DFT results

- CuNiZrSi$_{2}$ (I-4m2, no. 119): r2SCAN lowest zone-center optical phonon frequency (negative if imaginary) 163.3 1/cm
- InAlO3 (Pmn21): SevenNet-0 (machine-learned potential) lowest zone-center optical phonon frequency (negative if imaginary) -81.33 1/cm
- WCo (Pmma), +1.5% biaxial strain in the (001) plane: LDA lowest zone-center optical phonon frequency (negative if imaginary) 74.47 1/cm
- SnRh$_{3}$ (I4/mmm, no. 139), -3% isotropic strain within the (100) plane: SevenNet-l3i5 (machine-learned potential) lowest zone-center optical phonon frequency (negative if imaginary) 100.2 1/cm